At the r²SCAN level, Au1 N2 Th2 (P$\bar{3}$m1) shows a density of 10.97 g/cm³, a cohesive energy of 6.50 eV/atom and a states at Fermi level of 0.604 per eV per atom.

According to r²SCAN, Li1 Mg1 Pd1 Pt1 (F$\bar{4}$3m) has a density of 9.70 g/cm³, an energy above competing phases of 15 meV/atom, a cohesive energy of 3.94 eV/atom and a states at Fermi level of 0.19 per eV per atom.

According to r2SCAN+rVV10, Bi2 O5 Te1 (Cm) has a density of 7.85 g/cm³, an energy above competing phases of 38 meV/atom and a cohesive energy of 4.02 eV/atom. When Bi2 O5 Te1 (smirnite, Aem2) is measured, the density is 7.78 g/cm³ (specific gravity).

At the r²SCAN level, Co1 Hf3 In2 Ti3 (P$\bar{6}$2m) shows a density of 9.31 g/cm³, a cohesive energy of 4.94 eV/atom and a states at Fermi level of 0.976 per eV per atom.

According to r2SCAN+rVV10, Ge1 Pb2 Sn1 Te4 (R$\bar{3}$m) has a density of 7.35 g/cm³ and a cohesive energy of 3.27 eV/atom.

According to r²SCAN, Ca1 Pd3 (Pm$\bar{3}$m) has a density of 8.74 g/cm³, an energy above competing phases of 49 meV/atom, a cohesive energy of 4.12 eV/atom and a states at Fermi level of 0.72 per eV per atom.

At the r2SCAN+rVV10 level, Ac2 C1 Cl2 (R$\bar{3}$m) shows a density of 6.18 g/cm³, an energy above competing phases of 154 meV/atom and a cohesive energy of 5.18 eV/atom.

According to r²SCAN, Au1 Ba2 Cd1 Pb6 (Amm2) has a density of 9.25 g/cm³, an energy above competing phases of 32 meV/atom, a cohesive energy of 2.96 eV/atom and a states at Fermi level of 0.35 per eV per atom.

According to r²SCAN, Al2 Ba3 N4 (Pnna) has a density of 5.44 g/cm³, an energy above competing phases of -54 meV/atom and a cohesive energy of 4.73 eV/atom. Experimentally, it has a density of 5.457 g/cm³ (orthorhombic, single crystal, calculated from lattice parameters).

At the GGA-PBEsol level, Al1 Cu2 Mg1 (Fm$\bar{3}$m) shows a density of 5.40 g/cm³ and a states at Fermi level of 0.24 per eV per atom.

At the GGA-PBEsol level, Sb1 Sn2 Te1 (P4/mmm) shows a density of 6.88 g/cm³ and a states at Fermi level of 0.55 per eV per atom.

According to r²SCAN, H3 Mg1 Tl1 (Pm$\bar{3}$m) has a density of 5.94 g/cm³, an energy above competing phases of 176 meV/atom and a cohesive energy of 2.14 eV/atom.

According to r²SCAN, F7 H1 K3 Nb1 O1 (C2/c) has a density of 2.88 g/cm³, an energy above competing phases of 16 meV/atom and a cohesive energy of 4.56 eV/atom.

According to r2SCAN+rVV10, Pt1 Rb1 Se2 Tl4 (P4/mmm) has a density of 8.74 g/cm³, an energy above competing phases of 106 meV/atom, a cohesive energy of 3.15 eV/atom and a states at Fermi level of 0.35 per eV per atom.

At the r²SCAN level, Cu1 Yb1 (Cmcm) shows a density of 9.13 g/cm³, an energy above competing phases of -26 meV/atom, a cohesive energy of 3.18 eV/atom and a states at Fermi level of 0.86 per eV per atom.

At the r²SCAN level, B2 Ir1 Rh1 (P$\bar{6}$m2) shows a density of 12.78 g/cm³, an energy above competing phases of 6 meV/atom, a cohesive energy of 6.58 eV/atom and a states at Fermi level of 0.13 per eV per atom.